First-principles data

Calculations on Os on Zr's site in monoclinic ZrO2 (space group P21/c) (net spin 1 μB at charge -3 and 0 μB at charge -4, in a metastable form at charge -4) with HISS (remark: one charge is never the lowest (negative U); it has rearranged away from the named sites) yield a mass-weighted lattice relaxation ΔQ between the -3 and -4 charge states of 1.71 amu^½ Å and a largest atom displacement on changing charge state, -3/-4 of 0.10 Å. Calculations on the splitting of adsorbed SiBrI$_{3}$ into adsorbed SiI$_{3}$ and one bromine adatom on the silicon-terminated (210) face of TiSi (axis lengths b < c < a) with r2SCAN+rVV10//rev-vdW-DF2 (remark: the same calculation in rev-vdW-DF2 missed its lab check; an adsorbate has partly split; it probably has a faster way to split; no saddle was found on the path) yield an E$_{max}$(proposed path) − E(adsorbed reactant) of 0.21 eV.